Calculated properties

Formula  Space group  Functional  Result  expt.
orthorhombic barium disilicide  -  DFT-r2SCAN  mean Bader charge (Ba) 1.34 e; mean Bader charge (Si) -0.67 e  -
Ca4NiSn8  Pmm2  DFT-r2SCAN  interband ε2 (3 eV) 11; interband ε2 (5 eV) 5.3  -
thallium tetrafluoroaluminate  I4/mcm  DFT-r2SCAN  energy above hull 0.0 meV/atom; cohesive energy 4.79 eV/atom; density 6.19 g/cm³; formation energy with spin-orbit coupling -3.226 eV/atom  TlAlF4 (phase not stated): density 6.1 g/cm³
La4CoO8  Cmmm  r²SCAN+U  nearest neighbours (Co–O) 1.82 Å; nearest neighbours (La–O) 2.27 Å  -
Na4AgAt5  R-3m  r²SCAN+rVV10  mean Bader charge (Na) 0.86 e; mean Bader charge (Ag) 0.34 e; mean Bader charge (At) -0.75 e  -
CaMg2  I4/mmm  DFT-r2SCAN  states at the Fermi level 0.46 per eV per atom  -
LaFe12B6  R-3m  DFT-r2SCAN  mean Bader charge (La) 1.54 e; mean Bader charge (Fe) 0.27 e; mean Bader charge (B) -0.80 e  -
Ce2Sc2Si2C  I4/mmm  DFT-r2SCAN  formation energy -0.81 eV per atom  -